Simulation summary

compound & space group & case & method & remark & average electron effective mass [mₑ] & measured \\
\hline
HfSrBaS$_4$ & Cmmm & +0.5% biaxial strain in the (001) plane & r2SCAN+SOC & doubtful & 0.27 & - \\
BiInKCs & R3m & at 0.5 GPa & DFT-r2SCAN & - & 0.43 & - \\
Al$_2$InScN$_4$ & P3m1 & - & DFT-PBEsol & - & 0.28 & - \\
TaY$_3$O$_7$ & Cmcm & +2.25% shear strain between [001] and [100] & DFT-PBEsol & doubtful & 0.97 & - \\
TaGaBa$_2$O$_6$ & Fm-3m & - & DFT-r2SCAN & doubtful & 1.24 & - \\
CdCa$_2$PSb & Cmc2$_1$ & - & DFT-PBEsol & doubtful & 0.28 & - \\
Al$_7$P$_2$AsSb$_4$ & R3m & - & DFT-PBEsol & doubtful & 0.20 & - \\
C2H6Zn & P21/c & - & mTASK & - & 1.28 & - \\
Sn7SSe5Te & R3m & - & DFT-r2SCAN & doubtful: the gap is so narrow that the bands may be inverted & 0.13 & - \\
Fr$_2$AsOF$_5$ & I4mm & -2.4% uniaxial strain along [110] & MVS & - & 0.69 & - \\
ZnBaS$_2$O$_8$ & P-3 & - & DFT-HSE06 & - & 0.51 & - \\
Ba3V2O8 & R-3m & +2% biaxial strain in the (0001) plane, other dimensions held & DFT-PBEsol & - & 1.94 & - \\
Sr2TeSeV4O16 & C2/m & +1% uniaxial strain along [100] & DFT-r2SCAN & - & 1.12 & - \\
CrPbZnMgO$_6$ & R3 & - & r2SCAN+rVV10 & doubtful & 2.19 & - \\
TiSrO$_3$ & P4mm & - & rev-vdW-DF2 & - & 0.57 & TiSrO3 (phase not stated): electron mass 5 m_e (1.4e+20 carriers per cm³, 0.3 to 4 K, density-of-states, all ellipsoids, n-type, electronic heat capacity) \\
orthorhombic WO$_3$ & Pbcn & - & DFT-r2SCAN & doubtful: the result may have an error that comes from the set-up or the analysis & 0.40 & WO3 (P21/c): electron mass 0.9 m_e (298 K, approximate value) \\
wurtzite GaP & P63mc & at 4 GPa & DFT-PBEsol & doubtful & 0.31 & GaP (F-43m): electron mass 0.25 m_e (n-type, cyclotron mass, B along [100], pulsed-field cyclotron resonance) \\
ZrHfN$_2$O & I4mm & - & DFT (LDA) & doubtful & 0.32 & - \\
C2H6Cl5TaTe & Cmc21 & at 3 GPa & DFT (LDA) & doubtful & 2.31 & - \\
C$_5$H$_{12}$Cl$_2$N$_2$Pd & P2$_1$2$_1$2$_1$ & - & rVV10 & doubtful: the cell isn't fully relaxed & 5.01 & - \\
Rb$_2$SeCl$_6$ & Fm-3m & - & DFT (LDA) & - & 0.58 & - \\
Zn5In2S8 & I-4m2 & -1.6% uniaxial strain along [110] & DFT-HSE06 & - & 0.20 & - \\
Nb$_3$TeI$_7$ & P3m1 & - & rev-vdW-DF2 & - & 0.79 & - \\
C$_5$FeO$_5$ & C2/c & -1% biaxial strain in the (001) plane & rVV10 & - & 4.76 & - \\